Computed values

Crystal	Space group	System	Theory	Distance from the Mn atom to its nearest neighbour, Ge (charge 0) [Å]	Displacement of the Mn atom from the lattice site (charge 0) [Å]	Distance from the Mn atom to its nearest neighbour, Ge (charge -1) [Å]	Displacement of the Mn atom from the lattice site (charge -1) [Å]	Distance from the Mn atom to its nearest neighbour, Ge (charge -2) [Å]	Displacement of the Mn atom from the lattice site (charge -2) [Å]
zinc blende GeSi	F-43m, cubic	point defect Mn_Si	DFT-HSE06	2.47	0.06	2.44	0.07	2.42	0.11